## GaBNSb (P3m1, trigonal), +2.4% biaxial strain in the (0001) plane
DFT (PBEsol) results
volume: 15.6 Å³ per atom

## Ba6HfO8 (Fm-3m, cubic)
r²SCAN+rVV10 results
volume: 20.5 Å³ per atom

## Ta5Pt (C2/m)
PET-MAD-S 1.6 (machine-learned potential) results
volume: 17.4 Å³ per atom

## MnFeCoNi (I-4m2, tetragonal)
MEAM (force field) results
volume: 11.5 Å³ per atom